Simulation summary

Cs3LuSb2O6 (space group P-3m1) | r2SCAN | shortest Sb–O distance: 1.94 angstrom | shortest Lu–O distance: 2.25 angstrom | shortest Cs–O distance: 3.11 angstrom
Ti-Ta-Nb compound TiTa5Nb2 (space group No. 139) | r2SCAN | shortest Ta–Nb distance: 2.85 angstrom | minimum Ta–Ta interatomic distance: 2.85 angstrom | shortest Ti–Ta distance: 2.85 angstrom
lanthanum nickel ruthenium phosphide (La3Ni2Ru2P4) (space group No. 164) | r2SCAN | shortest Ni–P distance: 2.29 angstrom | shortest Ru–P distance: 2.33 angstrom | shortest La–P distance: 3.05 angstrom
Nb-V-Mo compound NbVMo (space group No. 107) | r2SCAN | shortest V–Mo distance: 2.64 angstrom | shortest Nb–Mo distance: 2.76 angstrom
Mg-Au-Ga compound Mg8Au2Ga (space group No. 71) | r2SCAN | shortest Mg–Au distance: 2.78 angstrom | shortest Mg–Ga distance: 2.87 angstrom | minimum Mg–Mg interatomic distance: 2.91 angstrom
ScHfGa3 (space group Cmcm) | r2SCAN | minimum Ga–Ga interatomic distance: 2.43 angstrom | shortest Hf–Ga distance: 2.81 angstrom | shortest Sc–Ga distance: 2.93 angstrom
potassium samarium erbium telluride (K3Sm2ErTe6) (space group No. 12) | r2SCAN+rVV10 | shortest Er–Te distance: 3.08 angstrom | shortest Sm–Te distance: 3.14 angstrom | shortest K–Te distance: 3.46 angstrom
tantalum cobalt boride (TaCo2B4) (space group No. 71) | r2SCAN | minimum B–B interatomic distance: 1.79 angstrom | shortest Co–B distance: 2.00 angstrom | shortest Ta–B distance: 2.37 angstrom